| Formula | Symmetry | System | Method | Remark | Result |
|---|---|---|---|---|---|
| the reaction Si2H6* + Cl* → SiH3SiH2* + HCl* on Si-terminated PtSi(011) (axes b < a < c) precovered with 6.3 Cl per nm² | - | 1.58 nm² cell | rev-vdW-DF2 | not checked against measurements; the layer rearranges into a higher form than its reference, and a lower one may exist | reaction energy (each species adsorbed separately) 0.20 eV |
| β-phase Si3N4(0001) at coverages of 6.0 NH2 nm⁻² and 6.0 NH nm⁻² | - | reaction N-H* + TiF4 → N-TiF3* + HF (first ligand exchange), in-plane supercell area of 1.50 nm² | HSE06-D3(BJ)//r2SCAN+rVV10 | - | lowest unoccupied level of the slab (after the step, with any gaseous product gone, relative to vacuum) -2.37 eV |
| single W atom adsorbed at the B step edge (triangular microfacet) of Ru(0001) | - | - | PBEsol | the adatom is metastable, as it's lower once it enters or rearranges the surface | distance to the nearest Ru atom (at the step's foot) 2.41 Å; Bader charge (at the step's foot) 0.52 e; magnitude of its Hirshfeld spin moment (at the step's foot) 0.00 μB |
| Fe_4 on clean GaAs(110) | - | lowest total energy among the structures sampled, no cluster-surface reaction | rev-vdW-DF2 | the same calculation in r2SCAN+rVV10 missed its lab check; an atom lies within the surface; rests on an intact structure that is metastable against reacting with the surface; a cluster reacted with the surface in this method; its magnetic state differs between methods; the flat form isn't level | binding energy per atom against isolated adatoms (positive if bound) 0.66 eV; energy to detach one atom as an isolated adatom 1.25 eV; energy per atom relative to the bulk metal 1.47 eV; binding energy per atom against free atoms (positive if bound) 3.56 eV; energy to split into adsorbed clusters of 2 and 2 atoms 1.12 eV |
| m-phase HfO2 (P21/c) with a titanium content of 6.25% of all cations | - | in-plane cell vectors of the polar phase's (001) plane scaled by +2% biaxial strain, own orientation of lowest energy, one special quasi-random Hf30Ti2O64 cell | r2SCAN+rVV10 | not checked against measurements | energy relative to the polar Pca21 film -76.6 meV per formula unit |
| solid Mg(C14H29OSi2)2 (C14H29OSi2 has SMILES C[Si](C)(C)[CH-]C=C(CC1CCCO1)[Si](C)(C)C) | - | molecular crystal, space group Pccn, 4 formula units per primitive cell | r2SCAN+rVV10//rev-vdW-DF2 | the same calculation in rev-vdW-DF2 missed its lab check on differences between like compounds | static sublimation energy (no vibrations) 175.4 kJ/mol; sublimation enthalpy at 298 K (estimated as the static energy minus 2RT) 170.4 kJ/mol |
| initially clean Ag(111) after adsorption of 27.8 F atoms per nm² | - | reaction HF(g) → F(surface) + 1/2 H2(g), surface area of 0.86 nm² per cell | RPBE//r2SCAN+rVV10 | r2SCAN+rVV10 missed its lab check; a rebuilt layer, which a real surface needn't reach | mean reaction energy (from zero up to this coverage) 0.82 eV |
| Cr-substituted GaN in the zinc blende structure, with a Cr cation site fraction of 16.7% | - | zero external stress, random alloy modelled by one Ga40Cr8N48 SQS | r2SCAN+rVV10 | - | mean Bader charge of Ga 1.65 e; mean Bader charge of Cr 1.55 e; mean Bader charge of N -1.63 e |
| Al diffusion along the coincidence interface of Ir(111) with Ti-terminated TiN(111) | - | matched at 16:13 surface cells, rotated by 13.9°, TiN strained by 0.8% and 0.8% | PBEsol | the same calculation in r2SCAN missed its lab check; an idealized interface; metastable, as the host can rebuild around the defect | segregation energy from its most stable site in bulk Ir (negative if bound) -0.06 eV |
| hydrogen-passivated Si0.5Ge0.5(100)-2×1 surface with a single H bonded to every dimer atom | - | etch step (*Ge)(*Si)Ge(OH)2 + H2O(g) → (*Si)Ge(OH)3 + *GeH (H2O breaking the Ge-Ge back bond; once the site has reacted with 1 H2O), the Ge whose 2.44 Å bond is severed, initially bonded to O (1.79, 1.80 Å), Si (2.40 Å) and Ge (2.44 Å), simulation cell of 1.22 nm² | r2SCAN+rVV10 | one random arrangement of the alloy | length of the new Ge-O bond in the product 1.79 Å; length of the new Ge-H bond in the product 1.54 Å |
| the aqueous equilibrium [TiO(C2H4NO2)(OH)3(H2O)]²⁻ + C2H5NO2 ⇌ [TiO(C2H4NO2)2(OH)2]²⁻ + 2 H2O | - | ligand, in any protonation state: glycinate | PBE0-D3(BJ)/SMD//B3LYP-D4 with no outer waters | not checked against measurements, and ωB97M-V/SMD's mean absolute error on binding constants is 9.3 log units | log10 of the equilibrium constant at 25 °C 8.2 |
| hydroxylated monoclinic HfO2(-111), with 2.3 terminal OH and 2.3 bridging OH per nm² | - | band of the bend of OH bonded to two Hf (the highest in wavenumber of 4 such; one mode per cell) at the reacting site after the step O-H* + O-Hf(OH)3* → (O)2Hf(OH)2* + H2O (earlier: HfCl4 binds at O-H and loses Cl as HCl, then H2O replaces the grafted group's Cl with OH, releasing HCl (three times)), 1.3 nm² cell | r2SCAN+rVV10 | not checked against measurements; the product may have lower forms | infrared intensity (per cell, field normal to the surface) 1.3 km/mol |
| divanadium nitride (V2N) | P-31m | one excess Mg atom, kick-out configuration on an V site | r2SCAN | - | Bader charge of Mg 1.64 e; magnetic moment of Mg 0 μB; relaxation volume 16.3 Å³; shortest Mg-N distance 2.06 Å |
| chlorinated α-Al2O3 (0001), terminal Cl at 5.1 nm⁻², bridging OH at 5.1 nm⁻² | - | O atom (in C4H10AlO; bonded to C and Al, and to Al of the surface) of the adsorbed product of the step O-H* + AlMe2(OiPr) → O-AlMe(OiPr)* + CH4, coverage 0.73 × 10¹⁴ cm⁻² | r2SCAN ΔSCF on r2SCAN+rVV10 geometries | not checked against measurements; the product may have lower forms | core-level O 1s binding-energy shift (relative to O bonded to C and Al in gaseous AlMe2(OiPr)) 1.88 eV; initial-state part of the O 1s shift (relative to O bonded to C and Al in gaseous AlMe2(OiPr)) 2.92 eV; final-state (screening) part of the O 1s shift (relative to O bonded to C and Al in gaseous AlMe2(OiPr)) -1.04 eV |
| a shorted capacitor of monoclinic (P21/c) ZrO2 (001) between O-ended IrO2(100) electrodes | - | 8 cation planes thick, clamped to the polar phase's lattice, twofold axis a along the polar phase's long axis, rutile IrO2 strained to fit the film, single domain, planes counted from an interface, mean of both sides | r2SCAN+rVV10 | not checked against measurements; an electrode reconstructed | mean cation Bader charge in cation plane 1 2.64 e; mean cation Bader charge in cation plane 2 2.66 e; mean cation Bader charge in cation plane 3 2.67 e; mean cation Bader charge in cation plane 4 2.67 e |
| surface reaction O2(ads) → 2 O(ads) on Ir(211) with 1.6 preadsorbed EtCp ligands per nm² | - | in-plane cell area 1.82 nm² | harmonic transition-state theory on rev-vdW-DF2 | this method missed its lab check on clean surfaces' barriers; no saddle was found on the path; may be too fast, as any rise to the separated fragments isn't counted | log10 of the backward rate constant in s⁻¹ (300 °C, per site at unit coverages) -10.3 |
| amorphous In-Zn-O with In:Zn = 1:3 | - | In atom (bonded to 6 O at 2.10 to 2.52 Å), quenched, defect-free, sample ID 5 | r2SCAN with semicore states | such values missed their lab check, which had only other elements; a learned potential made the glass | quadrupole coupling C_Q of ¹¹⁵In 121 MHz |
| monoclinic ZrO2 | P21/c | Ca on Zr's site next to Ti on Zr's site, charge -1, spin 1/2, about C1 symmetry, nucleus: O with 3 Zr at 2.16 to 2.20 Å and 1 O at 2.17 Å, with the most spin | r2SCAN on HSE06 geometries | this charge is never the stable one; in a test radical the isotropic part was over 25% off the all-electron value | isotropic ¹⁷O hyperfine coupling a -96.3 MHz; axial ¹⁷O hyperfine coupling b (A∥ = a + 2b) -89.2 MHz |
| amorphous In-Ga-Zn oxide (In:Ga:Zn = 2:1:1) | - | O atom (bonded to 1 In, 1 Ga and 2 Zn; 3.04 Å from the defect) at an O vacancy holding one H (charge -1; as H on metal; the missing O was bonded to 3 In and 1 Zn; nearest metals In at 1.8 Å, In at 2.1 Å, Zn at 2.2 Å, In at 2.3 Å and Ga at 3.2 Å) | LAK on r2SCAN geometries | such values missed their lab check; a learned potential made the glass; it may ionize in a larger cell; metals trap two of the electrons, and in HSE06 such forms are almost never as stable as charge +1 | quadrupole coupling C_Q of ¹⁷O 3.76 MHz |
| amorphous SiO2 with 4.1 OH per nm² | - | reaction O-H* + O-PCl2* → (O)2PCl* + HCl (later ligand exchange; following O-H* + PCl3 → O-PCl2* + HCl; the grafted P is bonded to one O of the surface), 1.45 nm² cell | r2SCAN+rVV10 | one patch of a glass that a learned potential made | lower bound on the transition state's imaginary frequency 79 cm-1 |
| β-Ga2O3 | C2/m | Hf on Ga's site next to N on O's site, in its lowest form at each charge | DD-r2SCAN | the pair may not be bound; the supercell may bias an open shell's anisotropy; not checked against measurements | slope of the formation energy with tensile biaxial strain in the (001) plane (charge +1, Fermi level at the valence band top) -217 meV/%; slope of the formation energy with tensile strain under uniaxial stress along [100] (charge +1, Fermi level at the valence band top) -57 meV/% |
| amorphous multicomponent oxide with In, Ga and Zn cations in a mole ratio of 3:1:2 | - | 12 non-hydroxyl O atoms (those within 4 Å of the defect) at interstitial H (charge -1; as a hydroxyl; nearest metals Zn at 2.6 Å, In at 2.8 Å, Ga at 2.8 Å, In at 2.8 Å and Zn at 2.9 Å) | r2SCAN | not checked against measurements; a learned potential made the glass; it may ionize in a larger cell; metals trap two of the electrons, and in HSE06 such forms are almost never as stable as charge +1; without the cell's charged background, about 0.2 eV higher per unit of positive charge | mean initial-state O 1s binding-energy shift (relative to the same atoms without the defect) -0.04 eV |
| gaseous Fe(C20H28) (C20H28 has SMILES CC(C)(C)C([c-]1cccc1)C([c-]1cccc1)C(C)(C)C) | - | from the crystal with space group Pbca, 8 formula units per primitive cell | rev-vdW-DF2 | - | dipole moment 0.65 D; mean Fe-C bond length 2.022 Å |
| amorphous In-Ga-O with In:Ga = 1:5 | - | O atom (neighbours Ga at 1.83 Å (which has 4 O), Ga at 1.89 Å (4 O), Ga at 2.14 Å (5 O); 1.45 Å from the defect) at an O vacancy (charge +2; the missing O was bonded to 1 In and 2 Ga; nearest metals Ga at 1.7 Å, Ga at 2.3 Å, In at 2.5 Å, Ga at 3.0 Å and Ga at 3.2 Å) | r2SCAN | not checked against measurements; a learned potential made the glass; without the cell's charged background, about 0.2 eV higher per unit of positive charge; with the core hole its sign may differ | initial-state O 1s binding-energy shift (relative to its element's mean in the defect-free film) 0.14 eV; initial-state O 1s binding-energy shift (relative to the same atom without the defect) 0.60 eV |